Calculated properties

* SnWS₄ [No. 74]: r²SCAN density of states within about 0.4 eV of the Fermi level 0.353 states/eV per atom